{"compound": "a single Ta adatom at a close-packed step of Ni(100)", "method": "transition-state theory on RPBE", "remark": "the same calculation in r2SCAN+rVV10 missed its lab check on barriers; the adatom is metastable, as it's lower once it enters or rearranges the surface", "intralayer hop rate per path on the terrace, 25 °C [s⁻¹]": 1.2e-06, "intralayer hop rate per path on the terrace, 100 °C [s⁻¹]": 0.0057, "intralayer hop rate per path on the terrace, 250 °C [s⁻¹]": 88, "intralayer hop rate per path on the terrace, 400 °C [s⁻¹]": 19000}
{"compound": "a single Ag adatom at an A step (with a square microfacet) of Pt(111)", "method": "transition-state theory on r2SCAN+rVV10 with PBEsol's prefactor", "remark": "this method missed its lab check on barriers; the slab's magnetism may be an artefact", "intralayer hop rate per path on the terrace, 25 °C [s⁻¹]": 1.1e+10, "intralayer hop rate per path on the terrace, 100 °C [s⁻¹]": 3e+10}
{"compound": "single Fe adatom at a close-packed step on vicinal Rh(100)", "method": "transition-state theory on r2SCAN+rVV10 with PBEsol's prefactor", "remark": "this method missed its lab check on barriers; the program warned about an electronic state; the slab's magnetism may be an artefact", "intralayer hop rate per path on the terrace, 25 °C [s⁻¹]": 0.00024, "intralayer hop rate per path on the terrace, 100 °C [s⁻¹]": 0.43, "intralayer hop rate per path on the terrace, 250 °C [s⁻¹]": 2200, "intralayer hop rate per path on the terrace, 400 °C [s⁻¹]": 250000}
{"compound": "Au/Hf(0001) (single adatom, B step, triangular microfacet)", "method": "transition-state theory on r2SCAN+rVV10 with PBEsol's prefactor", "remark": "this method missed its lab check on barriers; the slab's magnetism may be an artefact", "intralayer hop rate per path on the terrace, 25 °C [s⁻¹]": 1.4e+08, "intralayer hop rate per path on the terrace, 100 °C [s⁻¹]": 9e+08, "intralayer hop rate per path on the terrace, 250 °C [s⁻¹]": 7.3e+09, "intralayer hop rate per path on the terrace, 400 °C [s⁻¹]": 2.3e+10}